Calculated properties

| Crystal | Symmetry | System | Theory | Remark | Result |
|---|---|---|---|---|---|
| HfSi2 | Cmcm | interstitial Si | PBEsol + transition-state theory with r2SCAN vibrations | the same calculation in r2SCAN missed its lab check on diffusion in compounds | lg D of the migrating defect in the [100] direction (a axis), D in cm² s⁻¹, 300 °C -9.1 |
| extra Al atom adsorbed on the terminating Al/Hf layer of CrB-type HfAl(001) | - | ideal cut | r2SCAN + transition-state theory with r2SCAN vibrations | this method missed its lab check on pure metals' adatoms; uses lower magnetic states in which it wasn't relaxed; this ideal face wouldn't be stable in equilibrium | log10 of the defect diffusion coefficient along [100] in cm²/s at 300 °C -6.7 |
| Al₈Mo₃ | C2/m | Al self-interstitial (Alᵢ), cell with β = 101° | r2SCAN + transition-state theory with r2SCAN vibrations | this method missed its lab check on diffusion in compounds; the path runs obliquely to this direction | log₁₀ of the defect's own diffusivity parallel to c (cm²/s, not multiplied by defect concentration) at 300 °C -14.1 |
| ZrSi2 | Cmcm | interstitial Si | r2SCAN + transition-state theory with r2SCAN vibrations | this method missed its lab check on diffusion in compounds | log10(D_defect,b / cm² s⁻¹) at 300 °C -11.8 |
| silicon adatom on the silicon-terminated (101̄0) face of C40-phase NbSi₂ | - | top atoms shifted to the lowest form found in the cut's own cell | RPBE + transition-state theory with r2SCAN vibrations | the same calculation in r2SCAN missed its lab check on pure metals' adatoms | log10 of the defect diffusion coefficient along [010] in cm²/s at 300 °C -9.4; common logarithm of the surface mass-transport product δD (cm³/s) for diffusion along [010] in stoichiometric material at 100 °C -23.2; common logarithm of the surface mass-transport product δD (cm³/s) for diffusion along [010] in stoichiometric material at 300 °C -18.2; common logarithm of the surface mass-transport product δD (cm³/s) for diffusion along [010] in stoichiometric material at 400 °C -16.9 |
| adatom of lithium on the L12 Al₃Li(111) surface terminated by both aluminum and lithium | - | top atoms shifted to the lowest form found in the cut's own cell | RPBE + transition-state theory with r2SCAN vibrations | the same calculation in r2SCAN missed its lab check on pure metals' adatoms; this form of the face wouldn't be stable in equilibrium | log10 of the in-plane defect diffusivity perpendicular to [101̄] in cm²/s at 300 °C -4.4; common logarithm of the surface mass-transport product δD (cm³/s) across [101̄] in stoichiometric material at 100 °C -16.4; common logarithm of the surface mass-transport product δD (cm³/s) across [101̄] in stoichiometric material at 300 °C -14.1; common logarithm of the surface mass-transport product δD (cm³/s) across [101̄] in stoichiometric material at 400 °C -13.5 |
| HfSi | Pnma | vacancy on the Hf sublattice (VHf) | PBEsol + transition-state theory with r2SCAN vibrations | the same calculation in r2SCAN missed its lab check on diffusion in compounds; a lower path may exist | lg D of the migrating defect in the [100] direction (a axis), D in cm² s⁻¹, 300 °C -36.2 |
| the Zr vacancy on Al/Zr-terminated L12 Zr3Al(100) | - | top atoms shifted to the lowest form found in the cut's own cell | r2SCAN + transition-state theory with r2SCAN vibrations | this method missed its lab check on pure metals' adatoms; uses lower magnetic states in which it wasn't relaxed | common logarithm of the diffusion coefficient of the individual defect in cm²/s at 300 °C -18.5; log10 of the mass-transfer surface diffusivity δs·Ds in cm^3/s at 100 °C, stoichiometric composition -55.5; log10 of the mass-transfer surface diffusivity δs·Ds in cm^3/s at 300 °C, stoichiometric composition -38.9; log10 of the mass-transfer surface diffusivity δs·Ds in cm^3/s at 400 °C, stoichiometric composition -34.3 |
| Al vacancy on Al-terminated L12 Al3Lu(110) | - | ideal cut, lowest-energy termination | RPBE + transition-state theory with r2SCAN vibrations | the same calculation in r2SCAN missed its lab check on pure metals' adatoms; a lower path may exist; this ideal face wouldn't be stable in equilibrium | log10 of the in-plane defect diffusivity perpendicular to [001] in cm²/s at 300 °C -14.1; common logarithm of the surface mass-transport product δD (cm³/s) across [001] in stoichiometric material at 100 °C -30.9; common logarithm of the surface mass-transport product δD (cm³/s) across [001] in stoichiometric material at 300 °C -23.4; common logarithm of the surface mass-transport product δD (cm³/s) across [001] in stoichiometric material at 400 °C -21.3 |
| TiSi₂ | Fddd | V_Ti–V_Si complex, with a the shortest axis and c the longest | PBEsol + transition-state theory with r2SCAN vibrations | the same calculation in r2SCAN missed its lab check on diffusion in compounds; a lower path may exist | log10(D_defect,b / cm² s⁻¹) at 300 °C -14.9 |
| NiAl | Pm3̄m | vacancy on the Ni sublattice (VNi) | r2SCAN + transition-state theory with r2SCAN vibrations | this method missed its lab check on diffusion in compounds | lg D of the migrating defect, D in cm² s⁻¹, 300 °C -24.9 |
| the Al adatom on Al/Cu-terminated C2/m CuAl(20-1) | - | top atoms shifted to the lowest form found in the cut's own cell, cell with β = 125° | r2SCAN + transition-state theory with r2SCAN vibrations | this method missed its lab check on pure metals' adatoms; this form of the face wouldn't be stable in equilibrium | log10 of the in-plane defect diffusivity perpendicular to [01̄0] in cm²/s at 300 °C -10.7; common logarithm of the surface mass-transport product δD (cm³/s) across [01̄0] in stoichiometric material at 100 °C -27.7; common logarithm of the surface mass-transport product δD (cm³/s) across [01̄0] in stoichiometric material at 300 °C -21.0; common logarithm of the surface mass-transport product δD (cm³/s) across [01̄0] in stoichiometric material at 400 °C -19.2 |
| silicon adatom on the silicon-terminated (111) face of B20-phase RhSi | - | ideal cut, lowest-energy termination | r2SCAN + transition-state theory with r2SCAN vibrations | this method missed its lab check on pure metals' adatoms; this ideal face wouldn't be stable in equilibrium | common logarithm of the diffusion coefficient of the individual defect in cm²/s at 300 °C -9.6; log10 of the mass-transfer surface diffusivity δs·Ds in cm^3/s at 100 °C, stoichiometric composition -33.3; log10 of the mass-transfer surface diffusivity δs·Ds in cm^3/s at 300 °C, stoichiometric composition -24.9; log10 of the mass-transfer surface diffusivity δs·Ds in cm^3/s at 400 °C, stoichiometric composition -22.6 |
| extra Al atom adsorbed on the terminating Al layer of Os₂Al₃-type Ru₂Al₃(001) | - | ideal cut, lowest-energy termination | PBEsol + transition-state theory with r2SCAN vibrations | the same calculation in r2SCAN missed its lab check on pure metals' adatoms; uses lower magnetic states in which it wasn't relaxed | common logarithm of the diffusion coefficient of the individual defect in cm²/s at 300 °C -5.4; log10 of the mass-transfer surface diffusivity δs·Ds in cm^3/s at 100 °C, stoichiometric composition -39.1; log10 of the mass-transfer surface diffusivity δs·Ds in cm^3/s at 300 °C, stoichiometric composition -28.6; log10 of the mass-transfer surface diffusivity δs·Ds in cm^3/s at 400 °C, stoichiometric composition -25.7 |
| homoepitaxial Ru adatom on hcp Ru(101̄1) | - | ideal cut, lowest-energy termination | r2SCAN + transition-state theory with r2SCAN vibrations | this method missed its lab check; uses lower magnetic states in which it wasn't relaxed | log10 of the defect diffusion coefficient along [010] in cm²/s at 300 °C -11.9; base-10 logarithm of the surface mass-transport coefficient δD in cm³ s⁻¹ in the [010] direction at 100 °C -34.2; base-10 logarithm of the surface mass-transport coefficient δD in cm³ s⁻¹ in the [010] direction at 300 °C -25.7; base-10 logarithm of the surface mass-transport coefficient δD in cm³ s⁻¹ in the [010] direction at 400 °C -23.3 |
| Al vacancy on Al-terminated θ-CuAl2(211) | - | ideal cut, lowest-energy termination | RPBE + transition-state theory with r2SCAN vibrations | the same calculation in r2SCAN missed its lab check on pure metals' adatoms; this ideal face wouldn't be stable in equilibrium | log10 of the defect diffusion coefficient along [1̄11] in cm²/s at 300 °C -5.3; common logarithm of the surface mass-transport product δD (cm³/s) for diffusion along [1̄11] in stoichiometric material at 100 °C -19.9; common logarithm of the surface mass-transport product δD (cm³/s) for diffusion along [1̄11] in stoichiometric material at 300 °C -16.3; common logarithm of the surface mass-transport product δD (cm³/s) for diffusion along [1̄11] in stoichiometric material at 400 °C -15.3 |